C4H5N3O5 (space group P-1), -1.2% biaxial strain in the (001) plane
functional: rVV10
remark: doubtful
electron band mass: 5.02 m0

Ga2 N7 Sc3 Y2 (space group R3m)
functional: DFT (r2SCAN)
electron band mass: 0.40 m0